Crystal	Space group	Case	Functional	Result	experiment
tetragonal Fe7Ge	I4/mmm, No. 139	-	DFT-r2SCAN	density ρ 7.93 g/cm3; ΔE vs. competing phases 66 meV per atom; energy of cohesion 4.55 eV/atom; DOS(EF) 0.50 per eV per atom	-
orthorhombic Sn16O31Te	Fmm2, No. 42	spin-unpolarized	r2SCANh	calculated band-gap energy 0.63 eV	-
tetragonal Ga3CuAs2Se2(001)	P-4m2, No. 115	-	r2SCAN+rVV10	depth of the conduction band minimum below the vacuum level in semilocal DFT 4.33 eV; ionisation energy I at the semilocal level 4.79 eV	-
cubic BiPb7	Fm-3m, No. 225	-	r2SCAN+rVV10	density ρ 11.24 g/cm3; ΔE vs. competing phases 10 meV per atom; energy of cohesion 3.02 eV/atom; DOS(EF) 0.41 per eV per atom	-
hexagonal CuKTe	P63/mmc, No. 194	-	r2SCAN+rVV10	modulus of rigidity 23 GPa; E-modulus 56 GPa	-
tetragonal Co3Fe2Mn	P4/mmm, No. 123	-	OFR2	density ρ 8.43 g/cm3; DOS(EF) 0.23 per eV per atom	-
Ti2ON2	P1	-	DFT-HSE06	calculated band-gap energy 2.10 eV	-
orthorhombic TeF4 (tellurium tetrafluoride)	P212121, No. 19	-	r2SCAN+rVV10	ΔEf -2.27 eV/atom	formation enthalpy -2.1396 eV/atom (298 K)
orthorhombic Mo4N3	Imm2, No. 44	-	DFT-r2SCAN	ΔEf -0.46 eV/atom	-
tetragonal WTa4(110)	I4/m, No. 87	-	DFT-PBEsol	workfunction 3.92 eV	-
beta-magnesium molybdate	-	interstitial cadmium atom (Cd_i)	r2SCAN, against HSE06's band edges	donor energy level below the bottom of the conduction band 1.45 eV; acceptor transition level relative to the valence band maximum 4.74 eV; min(ET − EV, EC − ET) for the deepest defect level 1.82 eV	-
tetragonal Zr4Si3Sb5	P-4m2, No. 115	-	DFT-r2SCAN	density ρ 6.87 g/cm3; ΔE vs. competing phases 27 meV per atom; energy of cohesion 4.75 eV/atom; DOS(EF) 0.29 per eV per atom	-